3C-silicon carbide, uniaxial [110] strain of +2.4% by MS2 (remark: doubtful: the result may have an error that comes from the set-up or the analysis) -> electron effective mass m* 0.30 m0; vs experimental value: unstrained SiC (3C, F-43m): electron mass = 0.32 m_e (conductivity)
GaBP2 [No. 115] by DFT (PBEsol) (remark: doubtful: the gap is so narrow that the bands may be inverted) -> electron effective mass m* 0.25 m0